DFT results

Calculations on tetragonal GeMnSi$_2$V$_4$ in I4/mcm with DFT-PBE yield a largest on-site spin moment of 1.540 μ_B.
With MACE-MPA-0 (machine-learned potential), we obtain for orthorhombic N$_2$NbV in Pmmn an energy relative to the P-6m2 ordering of 15.40 meV/atom.
Calculations on BN in P-6m2 with DFT (LDA) (remark: doubtful: it includes the strain energy of another functional's geometry) yield an E − E(R3m) of 0.04 meV/atom.
Calculations on Ta3Ga2 in P4/mbm (+2% biaxial strain in the (110) plane) with optB88-vdW yield a density of states within about 0.2 eV of the Fermi energy of 0.367 states/eV per atom.